Calculated properties

- Ti2NbRuAl4 (Pmmm): HSE06 calculated E_gap 0.00 eV